First-principles data

r²SCAN+rVV10 predicts that charge-compensated Gd/Si co-doped polar orthorhombic Hf0.5Zr0.5O2 (Pca2_1) with Gd on 12.5% and Si on 6.25% of cation sites and vacancies on 3.12% of O sites (0 GPa, Hf13Zr13Gd4Si2O62 quasirandom supercell, single configuration) (remark: a more distorted form of the stress-free polar phase is lower) has an average Born effective charge of Gd of 4.04 e, an average Born effective charge of Hf of 5.16 e, an average Born effective charge of Zr of 5.27 e, an average Born effective charge of Si of 3.88 e and an average Born effective charge of O of -2.57 e.